Simulation summary

amorphous Si3N4 bearing 4.3 NH2 groups and 4.3 NH groups per square nanometer, surface N atom (bonded to 2 H and Si, and to Sn of the adsorbate; donating 2 H bonds to N; 0.9 Å below the adsorbate-free surface's top heavy atom) beside intact adsorbed Sn(NMe2)4, adsorption density 0.86 nm⁻² by r²SCAN+rVV10 (remark: one small patch, and a learned potential made the glass; the surface is metastable, as it has a lower form; partly dissociated, with a bond stretched by over 18%; a bond of the surface opens) => shortest N–H bond 1.03 angstrom, N-H bond length (max) 1.05 angstrom, N–Si bond length 1.78 angstrom, N–Sn(ads) bond length 2.25 angstrom, shortest donated H-bond distance d(H···N) 1.78 angstrom